Computed values

transition-state theory on optB88-vdW//r2SCAN+rVV10 predicts that bis(ethylcyclopentadienyl)ruthenium adsorbed on a full inhibitor layer of 1,2-ethanedithiol (bound by ethanedithiol → C2H5S2* + ½ H2; 3.4 per nm²), less one molecule per cell, on bare TiN(100) surface (10 Pa gas pressure, 1.78 nm² cell) (remark: not checked against measurements; the reference layer relaxed to a lower form; with estimated vibrations) has a log10 of the fractional coverage of physisorbed or chemisorbed intact molecules in equilibrium with the gas at 250 °C, not counting reactions of -1.8.